When a (110) film of CaPtZn3 (about 10 Å thick ({112} on the underlying tetragonal axes)) is calculated with HSE06 hybrid DFT, the workfunction is 3.96 eV.
When a (1 0 0)-oriented Ag2BaBSe4 surface in I-42m (film thickness 13.6 Å) is calculated with r2SCAN meta-GGA, the workfunction is 5.27 eV.
When a (1 0 1)-oriented RhV surface in P4/mmm (film thickness 10.8 Å) is calculated with rev-vdW-DF2 (remark: doubtful: the cells may differ in a second way, such as a distortion that only some of them made, so their differences needn't come from the stated change), the workfunction is 4.70 eV.
We ran HSE06 hybrid DFT on a (1 0 0)-oriented PtCaSiGe2 surface in I4mm (film thickness 17.4 Å) and found that its workfunction is 4.16 eV.
We ran r2SCAN meta-GGA on a (0 0 1)-oriented In2Au5 surface in C2/c (film thickness 11.3 Å) and found that its workfunction is 4.43 eV.
We ran r2SCAN meta-GGA on a (1 0 0)-oriented Cu4MnS5 surface in I-4 (film thickness 16.2 Å) (remark: doubtful) and found that its workfunction is 5.94 eV.
When a (1 0 0)-oriented NiPtRhW surface in I-4m2 (film thickness 7.6 Å) is calculated with HSE06 hybrid DFT, the workfunction is 5.01 eV.
When a (11-20)-oriented Al4Cu3 surface in R3m (film thickness 6.8 Å) is calculated with DFT-LDA, the workfunction is 4.37 eV.
We ran r2SCAN meta-GGA on a (11-20)-oriented Al3AgNi2 surface in P3m1 (film thickness 5.6 Å) and found that its workfunction is 4.32 eV.
We ran SG4 on a two-dimensional crystal of V2NiSe6 in C2/m (1-layer-thick film) and found that its workfunction is 5.06 eV.
We ran optB88-vdW on a (11-20)-oriented Ta10Ge7 surface in P-31m (film thickness 7.7 Å) and found that its workfunction is 4.27 eV.
We ran DFT (PBEsol) on a (0 0 1)-oriented CuAu2 surface in I4/mmm (film thickness 17.2 Å) and found that its workfunction is 5.07 eV.
When a (11-20)-oriented Sn4AgAuPd2 surface in P-3m1 (film thickness 10.4 Å) is calculated with DFT-LDA, the workfunction is 4.50 eV.
We ran r2SCAN meta-GGA on the (111) surface of Hf2Ru6C in Fm-3m (13.7 Å film) and found that its workfunction is 4.70 eV.
When a (1 0 1)-oriented AgZr4 surface in I4/mmm (film thickness 9.4 Å) is calculated with MS-PBEl, the workfunction is 3.27 eV.
We ran r²SCAN+D3(BJ)-ATM on the (0001) surface of MgCu2Zn4 in R-3m (12.4 Å film) and found that its workfunction is 3.91 eV.
We ran DFT (PBEsol) on the (100) surface of YRh3P in I4mm (5.9 Å film) and found that its workfunction is 4.31 eV.
We ran WC on a (1 1 0)-oriented PtV surface in P4/mmm (film thickness 13.2 Å) and found that its workfunction is 4.79 eV.
When a (0 1 0)-oriented ordered W0.6Mo0.4 surface in Fmmm (film thickness 8.9 Å) is calculated with r2SCAN meta-GGA, the workfunction is 4.80 eV.
We ran HSE12+SOC on a sheet of TiNbSe in P4/nmm (2 layers) and found that its workfunction is 4.39 eV.
When the (10-10) surface of WNi3 in P63/mmc (8.7 Å film) is calculated with DFT (PBEsol), the workfunction is 4.99 eV.
When a (0 0 1)-oriented MnTa2 surface in I4/mmm (film thickness 4.8 Å) is calculated with r2SCAN meta-GGA, the workfunction is 3.95 eV.
When a (10-11) film of LaZn2As2 (about 10 Å thick (on the ordered crystal's own axes), with Ga for the outermost Zn) is calculated with HLE17, the workfunction is 4.18 eV.
When a (110)-oriented slab of AlMn2Mo (≈8 Å thick, Al → Sn substitution at the outermost Al sites) is calculated with DFT (PBEsol), the workfunction is 4.44 eV.